Simulation summary

rev-vdW-DF2 gives an ordered monolayer of the alkene C14H25F3 (Si-H* + R-CH=CH2 → Si-CH2CH2R*, R = 12,12,12-trifluorododecyl) on H-passivated Si(111) surface with one H per top-layer Si (3.13 × 10¹⁴ molecules/cm², 2 per cell) (remark: this kind of calculation missed its lab check; such tilts were far too large) a mean tilt of the tails from the surface normal of 56.5 degrees.